Simulation summary

Ag3Ni3PtO8 [C2/m]
functional: r²SCAN+U
ρ × λ (worst axis): 50.8 ×10⁻¹⁶ Ω m²
charge-current spin polarization P_j: 100 %

Sm9Sb5O5 [P4/n]
functional: r²SCAN
ρ × λ (worst axis): 143 ×10⁻¹⁶ Ω m²

Y3RuGe3 [C2/m]
functional: r²SCAN
ρ × λ (worst axis): 39.1 ×10⁻¹⁶ Ω m²

Ho2Pt9Ge3 [C2/c]
functional: r²SCAN
ρ × λ (worst axis): 60.5 ×10⁻¹⁶ Ω m²

Y5CoAg2 [Pbam]
functional: r²SCAN
ρ × λ (worst axis): 52.6 ×10⁻¹⁶ Ω m²

Sc5Zr [Amm2]
functional: r²SCAN
ρ × λ (worst axis): 47.7 ×10⁻¹⁶ Ω m²
charge-current spin polarization P_j: 0.0 %

CoNiPt2 [P4/mmm]
functional: r²SCAN
ρ × λ (worst axis): 9.24 ×10⁻¹⁶ Ω m²
charge-current spin polarization P_j: 40 %

Ti3CO3 [P21/m]
functional: r²SCAN
ρ × λ (worst axis): 73.5 ×10⁻¹⁶ Ω m²

ordered Sr0.5Ca0.5Ge [Pmc21]
functional: r²SCAN
ρ × λ (worst axis): 60.2 ×10⁻¹⁶ Ω m²

Ca2CuSi3 [Fmmm]
functional: r²SCAN
ρ × λ (worst axis): 104 ×10⁻¹⁶ Ω m²

BaMgSn3 [I-4m2]
functional: r²SCAN
ρ × λ (worst axis): 38.5 ×10⁻¹⁶ Ω m²

Ta3RhPt2 [P4/mmm]
functional: r²SCAN
ρ × λ (worst axis): 12.9 ×10⁻¹⁶ Ω m²